First-principles data

Formula & Case & Functional & Remark & Segregation energy at the most stable site, relative to a substitutional site in bulk Cu (negative = favorable segregation) [eV] \\
\hline
Ge at the Σ3 (111)[1-10] symmetric tilt grain boundary in fcc Cu & one solute atom per 0.66 nm² & PBEsol & the same calculation in r2SCAN missed its lab check & -0.01 \\